## ScHfCo2 [Fm-3m]
r2SCAN + SOC results
Sc orbital magnetic moment (spin quantization axis along a): -0.016 μB
Hf orbital magnetic moment (spin quantization axis along a): -0.006 μB
Co orbital magnetic moment (spin quantization axis along a): 0.047 μB

## Ca₂PdZn₄Ge₃ [P4̄m2, No. 115]
r2SCAN meta-GGA results
imaginary dielectric function ε_2 (interband only) at 0.5 eV: 33
imaginary dielectric function ε_2 (interband only) at 0.75 eV: 22
imaginary dielectric function ε_2 (interband only) at 1 eV: 23
imaginary dielectric function ε_2 (interband only) at 1.25 eV: 16
imaginary dielectric function ε_2 (interband only) at 1.5 eV: 13
imaginary dielectric function ε_2 (interband only) at 2 eV: 19

## ZnSnF6 [Fm-3m]
r2SCAN meta-GGA results
effective mass of electrons: 0.47 mₑ

## BiIrS [P2₁/c, No. 14]
r2SCAN meta-GGA results
abs(C_Q) for S: 4.79 MHz
highest NQR transition frequency for S: 2.45 MHz